Computed values

HSE06 gives half-Heusler MgLiSb (F-43m) a calculated least direct gap of 2.47 eV.
r2SCAN gives IrNbGe (Pnma) a magnetic moment of 0.00 μB per atom.
r2SCAN predicts that Mn3Si2Te6 (P-31c) has a magnetic moment of 0.45 μB per atom.
DD-r2SCANH gives Li2AlON (P63mc) an excess of the least direct gap over the band gap by DD-r2SCANH of 0.20 eV.
r2SCAN+rVV10 gives ZrPtSn (F-43m) a density of 10.47 g/cm³, an energy above competing phases of -252 meV/atom and a cohesive energy of 6.34 eV/atom.
r2SCAN gives La2CuO4 (Cmce) a largest atomic moment of 0.50 μB, a magnetisation of 0.00 T and a lead of parallel spins over the best other order of -99 meV per magnetic atom. In the lab, La2CuO4 (Cmce) shows an ordered moment of 0.48 μB (orthorhombic, for Cu, 11 K, neutron diffraction).
r2SCAN gives NiSmSb2 (P4/nmm) a formation energy of -0.79 eV per atom.
r2SCAN+D4 gives TiOF (P21/c) (remark: the magnetic order is undecided) a magnetic moment of 0.33 μB per atom.